GaAlPSb (Pmm2)
functional: HSE06@PBE
remark: doubtful: the step to a band edge, which was taken from another method's bands, may not hold here
calculated Eg: 0.78 eV

tetragonal N4 P1 Sc5 (#87), +1.5% biaxial strain in the (001) plane
functional: PBE
calculated Eg: 0.00 eV

rhombohedral Ge1 Sb2 Se4 (#166)
functional: PBE
calculated Eg: 0.00 eV

monoclinic Ag3 O4 P1 (#15), -2% biaxial strain in the (010) plane
functional: PBE
calculated Eg: 0.44 eV

Sc2GaAlO6 (P-6m2), +1.6% uniaxial strain along [0001]
functional: HSE06
calculated Eg: 4.92 eV

TiGe2O6 (C222)
functional: PBE
calculated Eg: 4.12 eV

CsCl-type ZrPd
functional: BLYP
calculated Eg: 0.00 eV

orthorhombic Hf1 Nb2 Si6 (#21)
functional: r²SCAN
calculated Eg: 0.00 eV